crystal; symmetry; functional; excess of the least direct gap over the band gap by DD-r2SCANH [eV]
ordered In0.75Ga0.25S; No. 160; DD-r2SCANH with spin-orbit coupling; 0.00
Ra2ZrTiO6; Fm-3m; DD-r2SCANH with spin-orbit coupling; 0.00
SnZrO4; No. 65; DD-r2SCANH with spin-orbit coupling; 0.00
AlMg2LiS4; No. 82; DD-r2SCANH; 0.00
HgKSbTe3; No. 14; DD-r2SCANH with spin-orbit coupling; 0.11
V4CaO11; No. 63; DD-r2SCANH; 0.04
Cu2SrSiTe4; No. 121; DD-r2SCANH with spin-orbit coupling; 0.00
ScIn(BO3)2; R-3; DD-r2SCANH with spin-orbit coupling; 0.31
Ga3SiAsTeSe2; No. 156; DD-r2SCANH with spin-orbit coupling; 0.26
V3ScO9; No. 15; DD-r2SCANH; 0.03
ordered BeTe0.5S0.5; No. 122; DD-r2SCANH with spin-orbit coupling; 0.00
ordered InAs0.25P0.75; No. 215; DD-r2SCANH with spin-orbit coupling; 0.00